DFT results

When a supported W_6 cluster on 1L HfS₂ (1T polytype) (energetically best mounded or standing shape) is calculated with r²SCAN+rVV10, the shortest intracluster W–W distance is 2.38 Å, the shortest interatomic distance to S in the surface is 2.28 Å, the total Bader charge of the cluster is 2.29 e, the net spin magnetisation of the cluster by Hirshfeld partitioning is 0.0 Bohr magnetons and the adhesion energy relative to the free cluster frozen in its supported geometry (positive = bound) is 8.77 eV. When an O vacancy complexed with C on the N site in sinoite (disilicon dinitride oxide) (charge +2, spin 1/2, about C1 symmetry, nucleus: N with 3 Si at 1.71 to 1.74 Å, 2.84 Å from the atom with the most spin) is calculated with r²SCAN on HSE06 geometries, the ¹⁴N NQCC is -2.01 MHz and the atomic spin population (Voronoi partitioning) is 0.034 electrons. When an adlayer of atomic Br on Hf/N-terminated HfN(100) (1.03 nm² cell) is calculated with rev-vdW-DF2 (remark: a forced packing, past saturation; the program warned about an electronic state), the electron work function at a surface coverage of 9.7 nm⁻² is 5.22 eV and the average QTAIM (Bader) charge per adsorbate at 9.7 nm⁻² is -0.53 e. We ran PBEsol (partly with r²SCAN force constants) + T-matrix and Boltzmann transport on Be on the Si site in 4H-carborundum [P6₃mc, No. 186] (4H, hex. Si site, net charge -2, 1E+20 defects/cc, excl. free-carrier scattering) (remark: the same calculation in r2SCAN missed its lab check on dopants that give free carriers; the change in the bonds probably reaches beyond the atoms calculated) and found that its mean rate of pure mass-difference scattering of phonons by defects at 2 THz is 0.036 ns⁻¹, its mean rate of pure mass-difference scattering of phonons by defects at 3 THz is 0.18 ns⁻¹, its mean rate of pure mass-difference scattering of phonons by defects at 4 THz is 0.57 ns⁻¹, its mean rate of pure mass-difference scattering of phonons by defects at 6 THz is 3.0 ns⁻¹, its mean rate of pure mass-difference scattering of phonons by defects at 8 THz is 12 ns⁻¹ and its mean rate of pure mass-difference scattering of phonons by defects at 12 THz is 74 ns⁻¹. We ran transition-state theory on rev-vdW-DF2//r²SCAN+rVV10 on the reaction Ru(PhEt)(Et-chd) → Ru(PhEt)* + Et-chd* (Ru(PhEt)(Et-chd) = (1-ethyl-1,4-cyclohexadiene)(ethylbenzene)ruthenium) on clean tungsten (110) surface (1.13 nm² supercell, gas pressure 10 Pa) (remark: this method missed its lab check on sticking probabilities; crowded by its periodic images; from a constrained structure, not a true saddle; the adsorbed molecule has a nearly broken bond; with estimated vibrations) and found that its common logarithm of the forward reaction rate coefficient (per second, from the adsorbed state) at 250 °C is 6.6. When an isolated pair of neutral Cl and Pb atoms (lowest electronic state found, head-on collision, by centre-of-mass energy) is calculated with scalar-relativistic MP2 (remark: not checked against measurements; lacks spin-orbit coupling, which matters here), the distance of closest approach at 1 eV is 1.861 Å, the distance of closest approach at 3 eV is 1.790 Å, the distance of closest approach at 10 eV is 1.633 Å, the distance of closest approach at 30 eV is 1.415 Å and the distance of closest approach at 100 eV is 1.124 Å. When the band of the symmetric C-H stretch of CH3 bonded to C (3 modes per cell) at the reacting site after the step O-H* + Hf(NEtMe)4 → O-Hf(NEtMe)3* + HNEtMe on 2×1-reconstructed (100) face of germanium with each row consisting of identically oriented OH–Ge–Ge–H dimers (slab model with a cell area of 1.3 nm²) is calculated with r²SCAN+rVV10 (remark: the product may have lower forms), the lowest harmonic frequency in the band is 2990 cm^-1 and the maximum harmonic wavenumber among the band's modes is 3013 cm^-1. When the Ge(OH)₃-OSiH₃ + HF + H₃O⁺ reaction (aqueous, Ge-O cleavage, SiGe oxide cluster model) (microsolvated by 3 additional H2O, c(preassociated etchant) = 1 mol/L, associative path) is calculated with ωB97M-V/C-PCM//B3LYP-D4 (remark: this method missed its lab check), the relative Gibbs energy of the pre-reactive complex (25 °C, separated reactants as zero) is 35.9 kJ/mol, the first transition-state free energy with respect to infinitely separated reactants (germanium–fluorine bond formation and hydrogen transfer, 25 °C) is 44.2 kJ/mol, the Gibbs free energy of the first intermediate (adduct) relative to the separated reactants at 25 °C is 40.1 kJ/mol, the ΔG of the second intermediate vs. separated reactants (adduct, 25 °C) is 22.7 kJ/mol, the relative Gibbs energy of TS3 (Ge-O scission, 25 °C, separated reactants = 0) is 24.1 kJ/mol and the Gibbs free energy change from the separated reactants to the product complex at 25 °C is 31.8 kJ/mol. When gaseous MnMe⁻ (sextet, anion of: methylmanganese) is calculated with ωB97X-D3(BJ), the Hirshfeld charge q(Mn) is -0.52 e, the methyl ligand charge (Hirshfeld) is -0.48 e, the Hirshfeld atomic spin population of manganese is 4.94 and the Hirshfeld spin on the Me ligand is 0.06. We ran PBEsol + Boltzmann transport with a constant mean free path on YGaI [P3̄m1, No. 164] (geometry optimized at the r²SCAN level) (remark: the same calculation in r2SCAN missed its lab check; without dispersion, so weakly bound layers or chains may lie too far apart; so anisotropic that a polycrystal's value can lie far from the mean) and found that its Hall carrier density at 295 K from the absolute value of the average Hall coefficient is 0.588 ×10²² cm⁻³ and its Hall mobility per nm of mean free path at 295 K is 1.35 cm² V⁻¹ s⁻¹. When an O atom (bonded to Mo) of intact adsorbed MoO2Cl2 on Ru(0001)-(2×2) with 0.25 ML of O in hcp sites (adsorbed at an areal density of 0.99/nm²) is calculated with PBEsol ΔSCF on r²SCAN+rVV10 geometries (remark: its lab check passed, but had no case like this; at best metastable, as a reacted form is lower), the O 1s BE (vs. EF, one-point calibration to experiment) is 529.98 eV. When an N atom (bonded to H and 2 C) of intact adsorbed pyrrole on clean Si(100)-p(2×2) with buckled dimers (adsorbed at an areal density of 0.85/nm²) is calculated with HSE06 ΔSCF on r²SCAN+rVV10 geometries (remark: not checked against measurements), the core-level N 1s binding-energy shift (relative to N bonded to H and 2 C in gaseous pyrrole) is -2.57 eV. When oxygen vacancy in TaN(001)/a-Al₂O₃/TaN(001) stack (+4.8 O/nm²) (within the amorphous Al₂O₃ layer, d = 7.8 Å from the electrode's outermost plane, interface 2, 3 Al neighbours, 8.0×10¹³ cm^-2) is calculated with LAK (remark: one site in one model; not checked against measurements), the E_f at the electrode's EF (O₂ molecule reference) is 6.84 eV, the O scavenging energy, site to electrode interstitial (negative if favorable) is 5.38 eV and the ΔE(O: this site → nearer interface), negative if favorable is 3.71 eV. We ran ωB97M-V/SMD//B3LYP-D4 with no outer waters on aqueous [Ni(C2H2O2S)(H2O)4] (octahedral, triplet, ligand bound by 1 carboxyl O and 1 thiol S; ligand, in any protonation state: thioglycolate) and found that its IAO charge on Ni is 1.30 e, its intrinsic atomic orbital charge on the thioglycolate ligand is -1.59 e, its average H2O ligand charge (IAO) is 0.07 e, its most positive H atomic charge (IAO) is 0.430 e and its Ni spin population is 1.73. We ran one-shot HSE06 on r²SCAN+rVV10 orbitals and geometries on a nonpolar o-phase (Pbcn) ZrO₂ (100) film with 8 layers of metal ions and vacuum on both sides (bare slab, Miller indices for a 5.0 × 5.6 × 5.2 Å cell) (remark: not checked against measurements) and found that its bulk energy difference ΔE, parent phase minus monoclinic (P21/c) phase is 108.6 meV per cation. We ran DFT-PBEsol on monoclinic (P21/c) ZrO2 with Cd on 6.25% of the cation sites and compensating vacancies on 3.12% of the O sites (stress-free, one quasi-random Zr30Cd2O62 cell) (remark: not checked against measurements) and found that its energy referenced to the polar Pca21 structure is -42.7 meV per formula unit. We ran HISS on an O vacancy with added H near the interface of amorphous Al2O3 on amorphous InGaZnO4 (0.6 Å into the amorphous Al2O3 from interface 1) (remark: one site in one model; shallow levels aren't counted; the passivant doesn't stay bonded at the defect; its depth differs with its charge) and found that its Fermi-level-independent charge state in the band gap of amorphous InGaZnO₄ is 3 e. We ran r²SCAN molecular dynamics on the recoil ejection of O from the surface of pristine (1̄11) facet of m-HfO₂ (outermost O atom with 2 O-Hf bonds to the surface, 10.97 eV recoil along the outward surface normal, 1.31 nm² cell, 0 K, single trajectory) and found that its instantaneous Ek of O in the surface-normal direction at 4.82 fs is 9.11 eV, its instantaneous Ek of O in the surface-normal direction at 10.41 fs is 6.00 eV, its instantaneous Ek of O in the surface-normal direction at 16.16 fs is 3.91 eV, its instantaneous Ek of O in the surface-normal direction at 24.59 fs is 2.72 eV, its instantaneous Ek of O in the surface-normal direction at 34.21 fs is 2.08 eV and its instantaneous Ek of O in the surface-normal direction at 44.91 fs is 1.63 eV. We ran LAK on r²SCAN geometries on a Zn atom (bonded to 3 O; to 4 O without the defect; 3.27 Å from the defect) at an O vacancy (charge +2; the missing O was bonded to 2 In and 2 Zn; nearest metals In at 2.0 Å, Zn at 2.5 Å, In at 2.6 Å, Zn at 3.1 Å and Zn at 3.3 Å) in low-density amorphous InGaZnO₄ (5.53 g/cm³) (remark: such values missed their lab check; a learned potential made the glass; includes a lasting rearrangement of the glass) and found that its C_Q(⁶⁷Zn) is 42.9 MHz. We ran HSE06 on r²SCAN geometries on an O atom (neighbours Zn at 1.92 Å (which has 4 O), Zn at 2.10 Å (4 O), In at 2.12 Å (5 O), In at 2.29 Å (4 O); 2.8 Å from the defect) at an O vacancy (charge +1; the missing O was bonded to 3 In and 1 Zn; nearest metals In at 1.9 Å, In at 2.1 Å, In at 2.7 Å, Zn at 2.7 Å and In at 3.6 Å) in a-InGaZnO (In:Ga:Zn = 5:1:3) (remark: not checked against measurements; a learned potential made the glass; it may ionize in a larger cell; this form is never the stable one in HSE06) and found that its isotropic ¹⁷O hyperfine constant a_iso is -51.1 MHz, its ¹⁷O HFC tensor principal value of least magnitude is -41.7 MHz, its principal ¹⁷O hyperfine coupling constant of intermediate magnitude is -42.0 MHz and its largest-magnitude principal value of the ¹⁷O hyperfine tensor is -69.6 MHz. We ran r²SCAN-D4//ωB97X-D3(BJ) on gaseous Ge(SiH3)2 (name: bis(silyl)germanium) (remark: this method's mean absolute error is over its lab check's limit) and found that its vertical ionisation energy (VIE) is 8.48 eV. We ran scalar-relativistic r²SCAN on an isolated pair of neutral Be and Mg atoms (lowest electronic state found, spin-unrestricted) and found that its N↑ − N↓ at 0.05 Å separation is 2, its N↑ − N↓ at 0.07 Å separation is 2, its N↑ − N↓ at 0.1 Å separation is 2, its N↑ − N↓ at 0.125 Å separation is 2, its N↑ − N↓ at 0.15 Å separation is 2 and its N↑ − N↓ at 0.2 Å separation is 2. We ran r²SCAN ΔSCF on r²SCAN+rVV10 geometries on a surface Ti atom (bonded to 5 N, and to N of the adsorbate; 0.2 Å above the adsorbate-free surface's top heavy atom) beside the adsorbed product of the step Hf(NEtMe)4 → Hf(NEtMe)3* + NEtMe* on bare TiN(100) (coverage 0.86 per nm²) (remark: its lab check passed, but had no case like this; its calibration, in a metal, may not carry over; the product may have lower forms) and found that its Ti 2p3/2 BE (vs. EF, one-point calibration to experiment) is 455.25 eV. When reacted BCl3 (split into BCl2 (on Mo and O) and Cl (on Mo)) on Mo(110), with half a layer of O in threefold hollows (2×1) (coverage 0.89 per nm²) is calculated with r²SCAN on r²SCAN+rVV10 geometries (remark: other products may be lower), the post-adsorption work function φ is 4.93 eV. We ran r²SCAN ΔSCF on r²SCAN+rVV10 geometries on a C atom (bonded to H, 2 C and Zr; one of 5 alike) of intact adsorbed ZrCp(NMe2)3 on bare RuAl(110) surface (adsorbed at an areal density of 1.00/nm²) (remark: not checked against measurements; the hole is probably overscreened in this small cell; a charge-transfer final state, so the main line may lie higher) and found that its core-level C 1s binding-energy shift (relative to C bonded to H, 2 C and Zr in gaseous ZrCp(NMe2)3, after adding the adsorbate-free surface's work function) is -0.09 eV and its final-state (screening) part of the C 1s shift (relative to C bonded to H, 2 C and Zr in gaseous ZrCp(NMe2)3, after adding the adsorbate-free surface's work function) is -1.59 eV. We ran DFT (r2SCAN) on an In atom (bonded to 5 O; 3.93 Å from the defect) at an O vacancy (charge 0; the missing O was bonded to 4 In; nearest metals In at 1.8 Å, In at 2.0 Å, In at 2.6 Å, In at 3.0 Å and In at 3.7 Å) in non-crystalline In₂O₃ (remark: such values missed their lab check, which had only other elements; a learned potential made the glass; it may ionize in a larger cell) and found that its nuclear quadrupole interaction constant C_Q(¹¹⁵In) is -248 MHz and its electric-field-gradient (EFG) asymmetry η is 0.83. We ran HSE06 on r²SCAN geometries on a Zn atom (neighbours O at 1.91, 1.96, 2.04 and 2.06 Å; nearest metal In at 3.02 Å; 2.45 Å from the defect) at interstitial H (charge +1; as a hydroxyl; nearest metals Zn at 2.4 Å, Zn at 2.5 Å, In at 2.6 Å, In at 2.7 Å and In at 2.9 Å) in amorphous InZnO_x (In/Zn = 2/1) (remark: such values missed their lab check; a learned potential made the glass; the sign means little, as η is near 1) and found that its C_Q(⁶⁷Zn) is -16.7 MHz and its electric-field-gradient (EFG) asymmetry η is 0.95. We ran ωB97M-V//ωB97X-D3(BJ) on the gas-phase dissociation SbEt2⁺ → SbEt⁺ + C2H5 (remark: not checked against measurements) and found that its ΔE of dissociation at 0 K is 2.65 eV. We ran PBEsol (partly with r²SCAN force constants) + T-matrix and Boltzmann transport on Ti on the Ga site in zinc-blende gallium monoarsenide [F4̄3m, No. 216] (charge state +1, free-carrier scattering neglected, defect concentration 1 × 10²⁰ cm⁻³) (remark: the same calculation in r2SCAN missed its lab check on dopants that give free carriers; the defect's scattering is probably a little low; from a small supercell, whose images affect the defect strongly) and found that its lattice thermal conductivity (T = 300 K, boundary mean free path Λb = 20 nm) is 4.85 W m⁻¹ K⁻¹, its lattice thermal conductivity (T = 300 K, boundary mean free path Λb = 100 nm) is 9.17 W m⁻¹ K⁻¹ and its lattice thermal conductivity (T = 300 K, boundary mean free path Λb = 1000 nm) is 15.3 W m⁻¹ K⁻¹. When an N atom (in C6H19N2Si, which has no bond to the surface; bonded to H, 2 C and Si; donating an H bond to O) of reacted SiMe2(NMe2)2 (turned into C6H19N2Si (with H from the slab, with no bond to the surface)) on hydroxylated anatase TiO₂(001) surface (4.7 terminal OH/nm²) (adsorbed at an areal density of 0.78/nm²) is calculated with HSE06 ΔSCF on r²SCAN+rVV10 geometries (remark: its lab check passed, but had no case like this; the real surface's full reconstruction is left out; other products may be lower), the binding energy Eb of the nitrogen 1s level with respect to the vacuum level of the surface without adsorbates (calibrated to one measured line) is 406.43 eV. We ran DFT (r2SCAN) on an O atom (bonded to 2 In and 1 Ga; 3.56 Å from the defect) at an O vacancy holding one H (charge +1; as H on metal; the missing O was bonded to 2 In and 1 Ga; nearest metals In at 2.0 Å, In at 2.2 Å, Ga at 2.9 Å, In at 3.3 Å and In at 3.9 Å) in amorphous In-Ga-Zn oxide (In:Ga:Zn = 4:1:1) (remark: such values missed their lab check; a learned potential made the glass; includes a lasting rearrangement of the glass) and found that its C_Q (e²qQ/h) of ¹⁷O is 4.73 MHz and its electric-field-gradient (EFG) asymmetry η is 0.81. We ran ωB97M-V//ωB97X-D3(BJ) on the gas-phase dissociative ionization e⁻ + TiCp2Cl → TiCp2 + Cl⁺ + 2 e⁻ (remark: not checked against measurements) and found that its thermochemical onset at 0 K is 17.21 eV.